Compound; Symmetry; Functional; Result
CuAl₄; Ccce, #68; DFT-PBEsol; "crystal density 3.441 g cm⁻³; average nearest-neighbour interatomic distance 2.446 Å; a-axis length 5.506 Å; lattice parameter b 10.86 Å; cell length c 5.536 Å; average distance from the Al site to its 9 nearest neighbors 2.772 Å"
HfSiC₂; P6₃mc, #186; DFT-PBE; "crystal density 7.197 g cm⁻³; average nearest-neighbour interatomic distance 1.958 Å; a-axis length 3.369 Å; cell length c 10.83 Å; average distance from the Hf site to its 4 nearest neighbors 2.130 Å"